Computed values

We ran r²SCAN+DMFT at 600 K with a fixed double counting, paramagnetic on GaTi4C3 MAX phase and found that its calculated paramagnetic-phase band gap from dynamical mean-field theory is 0.0 eV, its DMFT mass renormalization is 1.10, its largest equal-time local moment along one axis in DMFT is 1.50 μB and its largest long-lived local moment of the paramagnet along a single axis from dynamical mean-field theory is 0.04 μB.